Formula  Case  Method  Remark  Result
W (110), bare  reaction W(CO)6 → W(CO)5* + CO* at a full inhibitor layer of aniline (bound by aniline → C6H6N* + ½ H2; 2.7 per nm²), less one molecule per cell,, 1.48 nm² cell, gas at 10 Pa  transition-state theory on r²SCAN+rVV10  not checked against measurements; from a constrained structure, not a true saddle; other bonds change too; the top may be a constrained point on the way into the layer; with estimated vibrations  log10(k_rev/s⁻¹) at 250 °C -23.2
amorphous HfO2 with 6.7 OH per nm²  tris(methylcyclopentadienyl)yttrium adsorbed on a full inhibitor layer of aniline (bound by aniline + OH* → C6H6N* + H2O; 4.2 per nm²), 1.19 nm² cell  transition-state theory on optB88-vdW//r²SCAN+rVV10  not checked against measurements; one patch of a glass that a learned potential made; with estimated vibrations  Arrhenius E_des for intact molecular desorption at 250 °C 0.99 eV; log10 of the first-order rate constant for molecular desorption in s⁻¹ at 150 °C 6.4; log10 of the first-order rate constant for molecular desorption in s⁻¹ at 250 °C 8.7; log10 of the first-order rate constant for molecular desorption in s⁻¹ at 350 °C 10.2
Si(100)-(2×1) surface with one OH and one H per dimer and all OH groups aligned on one side of the row  reaction Ru(tmm)(CO)3 → Ru(tmm)(CO)2* + CO (Ru(tmm)(CO)3 = tricarbonyl(trimethylenemethane)ruthenium) at a full inhibitor layer of (dimethylamino)trimethylsilane (bound by SiMe3(NMe2) + H* → SiC3H9* + C2H7N; 3.4 per nm²), 1.18 nm² cell, gas at 10 Pa  transition-state theory on HSE06-D3(BJ)//r²SCAN+rVV10  not checked against measurements; a surface atom is drawn up, over an unknown barrier; from a constrained structure, not a true saddle; its electronic state is in doubt; other bonds change too; with estimated vibrations  kB T² d ln k/dT for the reaction from the adsorbed state at 250 °C 6.06 eV; log k (base 10, k in s⁻¹) for the surface reaction from the adsorbed state at 250 °C -45.1; base-10 logarithm of the reactive sticking coefficient, 250 °C -59.7
α-cristobalite SiO2(101) surface with 4.9 OCH3 groups per nm²  reaction Ru(tmm)(CO)3 → Ru(tmm)(CO)2* + CO (Ru(tmm)(CO)3 = tricarbonyl(trimethylenemethane)ruthenium), 1.63 nm² cell, gas at 10 Pa  transition-state theory on HSE06-D3(BJ)//r²SCAN+rVV10  r2SCAN+rVV10 missed its lab check on sticking probabilities  kB T² d ln k/dT for the reaction from the adsorbed state at 250 °C 1.86 eV; log k (base 10, k in s⁻¹) for the surface reaction from the adsorbed state at 250 °C -5.1; log10(k_rev/s⁻¹) at 250 °C 8.5; base-10 logarithm of the reactive sticking coefficient, 250 °C -18.1